DFT results

Ta3NbW2C3 [P3m1] by HSE06 -> calculated band gap 0.00 eV
CrTe2 [Cmcm] by r2SCAN+rVV10 -> largest spin moment on one atom 3.013 μB
SrTa2S5O [Cm], +2% strain applied along the [001] axis by PBEsol -> energy relative to the unstrained cell 0.831 meV/atom, uniaxial stress, positive in tension 0.635 GPa
Rb3CdH5 [I4/mcm], (001) in-plane biaxial strain of +1.6% by r²SCAN -> energy relative to the unstrained cell 0.798 meV/atom, mean in-plane stress, positive in tension 0.365 GPa